DFT results

[r2SCAN+rVV10] Mg3Si2Te6 (space group P-31c): magnetic moment per atom = 0.00 μB/atom
[PBE0] orthorhombic Bi₂Mg₅NiO₉ (space group Aem2): magnetic moment per atom = 0.00 μB/atom
[DFT (r2SCAN)] ScTiO3 (space group Pnma): magnetic moment per atom = 0.20 μB/atom
[r2SCAN+U] rhombohedral Ca₃MoO₆ (space group R3̄): magnetic moment per atom = 0.00 μB/atom
[DFT (r2SCAN)] rhombohedral NaSr₆O₆F (space group R3̄): magnetic moment per atom = 0.00 μB/atom
[DFT (r2SCAN)] rhombohedral CoCrO₃ (space group R3c): magnetic moment per atom = 0.60 μB/atom
[r2SCAN+U+rVV10] orthorhombic Cs₂W₂O₇ (cesium ditungstate) (space group Cmce): magnetic moment per atom = 0.00 μB/atom
[hybrid DFT (HSE06)] tetragonal Zn₄GeS₆ (space group I4̄2d): magnetic moment per atom = 0.00 μB/atom